Simulation summary

CaTiO₃ perovskite, (111) film at +2% biaxial strain, space group Pc, pseudocubic axes a ≤ b ≤ c
functional: PBEsol
remark: not checked against measurements
cell length a: 3.826 Å
b-axis lattice constant: 3.826 Å
lattice parameter c: 3.852 Å
V_cell/Z: 56.35 Å3
mean interoctahedral B–X–B bond angle: 153.8 °
maximum angular distortion of the unit cell from 90°: 1.6 °

anatase TiO2 with 2 Y for Ti and 2 interstitial H in 8 formula units, lowest arrangement found, stress-free, space group P1, the ideal anatase cell's axes a ≤ b
functional: r2SCAN+rVV10
remark: not checked against measurements; the anatase cell is partly reconstructed
cell length a: 3.597 Å
b-axis lattice constant: 3.805 Å
lattice parameter c: 10.919 Å
V_cell/Z: 36.84 Å3
maximum angular distortion of the unit cell from 90°: 9.4 °

half-Heusler MgNiSb in F-43m
functional: PBEsol
a-axis length: 6.010 Å
lab value: a = 6.048 Å (cubic fluorite-like)

TiO₂:Nd (rutile, 2 Nd_Ti + 1 V_O in 12 f.u.), most stable of the configurations tested, unstressed P1 structure, axes as in ideal rutile with a ≤ b
functional: LDA
remark: not checked against measurements; the rutile cell is partly reconstructed; the rutile cell can't hold a distortion that may lower it
cell length a: 4.473 Å
b-axis lattice constant: 4.618 Å
lattice parameter c: 3.112 Å
V_cell/Z: 31.97 Å3
maximum angular distortion of the unit cell from 90°: 4.3 °

wurtzite GaN co-doped with Mg (8.33% of cation sites) and Ti (8.33% of cation sites), (0001) thin film under +2% biaxial strain, one quasirandom Ga₄₀Mg₄Ti₄N₄₈ supercell
functional: r2SCAN+rVV10
remark: not checked against measurements
a-axis lattice parameter: 3.268 Å
lattice constant c: 5.109 Å

anatase TiO2 with 2 Sc for Ti and 2 Ta for Ti in 8 formula units, lowest arrangement found, stress-free, space group P-1, the ideal anatase cell's axes a ≤ b
functional: r2SCAN+rVV10
remark: not checked against measurements
cell length a: 3.851 Å
b-axis lattice constant: 3.852 Å
lattice parameter c: 9.864 Å
V_cell/Z: 36.58 Å3
maximum angular distortion of the unit cell from 90°: 0.3 °

AgTe₃ in No. 229
functional: r2SCAN
remark: without dispersion, so weakly bound layers or chains may lie too far apart; the lattice has imaginary phonons at 295 K in one or more functionals
a-axis length: 6.117 Å

vacancy-compensated Mg-doped Pca2₁ HfO₂, Mg on 3.12% of cation sites and vacancies on 1.56% of O sites, (111) thin film under +3% biaxial strain, one quasirandom Hf₃₁MgO₆₃ supercell
functional: r2SCAN+rVV10
remark: not checked against measurements
a-axis lattice parameter: 5.298 Å
b lattice parameter: 5.082 Å
lattice constant c: 5.097 Å

TiO₂:Al (rutile, 2 Al_Ti + 1 V_O in 8 f.u.), lowest-energy config. found, (101) film, ε_biaxial = +2%, SG P1, ideal rutile a, b, c axes
functional: PBEsol
remark: not checked against measurements
cell length a: 4.604 Å
b-axis lattice constant: 4.640 Å
lattice parameter c: 2.933 Å
V_cell/Z: 31.30 Å3
maximum angular distortion of the unit cell from 90°: 2.1 °

wurtzite AlN containing 33.3 at.% ytterbium relative to total cations, fully relaxed, single Al₃₂Yb₁₆N₄₈ SQS
functional: LDA
remark: not checked against measurements
a-axis lattice parameter: 3.302 Å
lattice constant c: 5.064 Å

wurtzite-type AlN with Y substituting 25% of the cations in c-axis-oriented columns, no external stress, supercell composition Al₃₆Y₁₂N₄₈
functional: r2SCAN
remark: not checked against measurements
a-axis lattice parameter: 3.288 Å
lattice constant c: 5.118 Å

16.7 cation% In-doped layered hexagonal AlN (buckling suppressed, dopants filling complete columns parallel to c), no external stress, supercell composition Al₄₀In₈N₄₈
functional: PBEsol
remark: not checked against measurements
a-axis lattice parameter: 3.363 Å
lattice constant c: 4.343 Å

Al₀.₇₅Sc₀.₂₅N (wurtzite), Zr content 6.25% of cation sites, compensating cation vacancies 2.08% of cation sites, (0001) thin film under +2% biaxial strain, one quasirandom Al₃₂Sc₁₂Zr₃N₄₈ supercell
functional: r2SCAN
remark: not checked against measurements
a-axis lattice parameter: 3.344 Å
lattice constant c: 4.831 Å

zinc-blende-type GaN alloyed with Sc at a cation fraction of 45.8%, fully relaxed, single Ga₂₆Sc₂₂N₄₈ SQS
functional: LDA
a-axis lattice parameter: 4.615 Å

La₃Ni₃Zn in No. 63, axes labelled in order of increasing length, a to c
functional: r2SCAN
a-axis length: 4.289 Å
b lattice parameter: 10.046 Å
lattice parameter c: 13.666 Å

wurtzite AlN with Mg on 33.3% of the cation sites and V on 16.7% of the cation sites, stress-free, one quasi-random Al24Mg16V8N48 cell
functional: HSE06
remark: not checked against measurements
a-axis lattice parameter: 3.211 Å
lattice constant c: 5.019 Å

wurtzite AlN co-doped with B (4.17% of cation sites) and Y (4.17% of cation sites), fully relaxed, single Al₄₄B₂Y₂N₄₈ SQS
functional: LDA
remark: not checked against measurements
a-axis lattice parameter: 3.094 Å
lattice constant c: 4.944 Å

La-doped layered hexagonal GaN (8.33% of cation sites, layers held flat), fully relaxed, single Ga₄₄La₄N₄₈ SQS
functional: PBEsol
remark: not checked against measurements
a-axis lattice parameter: 3.387 Å
lattice constant c: 4.798 Å

(111)-oriented SrTiO₃/CaZrO₃ perovskite superlattice, 1 and 1 cation planes in turn, stress-free, space group Pc, pseudocubic axes a ≤ b ≤ c
functional: PBEsol
remark: not checked against measurements
cell length a: 3.938 Å
b-axis lattice constant: 3.953 Å
lattice parameter c: 3.953 Å
V_cell/Z: 61.54 Å3
mean interoctahedral B–X–B bond angle: 154.7 °
maximum angular distortion of the unit cell from 90°: 0.8 °

a random zinc-blende Ga0.25In0.75As alloy
functional: r2SCAN
a-axis lattice constant: 5.997 Å
average As-Ga nearest-neighbor distance: 2.485 Å
average As-In nearest-neighbor distance: 2.637 Å

RP Sr₃Hf₂O₇, (001) film at 0% biaxial strain, space group Cmc21, the ideal Ruddlesden-Popper cell's axes a ≤ b
functional: r2SCAN+rVV10
remark: not checked against measurements
cell length a: 4.079 Å
b-axis lattice constant: 4.079 Å
lattice parameter c: 20.848 Å
V_cell/Z: 173.40 Å3
mean interoctahedral B–X–B bond angle: 159.5 °

PdAl₂ in No. 225
functional: PBEsol
a-axis length: 5.8875 Å

wurtzite AlN co-doped with Sr (12.5% of cation sites) and Ge (12.5% of cation sites), fully relaxed, single Al₃₆Sr₆Ge₆N₄₈ SQS
functional: r2SCAN+rVV10
remark: not checked against measurements
a-axis lattice parameter: 3.211 Å
lattice constant c: 5.151 Å

wurtzite-type GaN, (0001) layer biaxially strained by +1%
functional: PBEsol
remark: not checked against measurements
a-axis lattice parameter: 3.214 Å
lattice constant c: 5.161 Å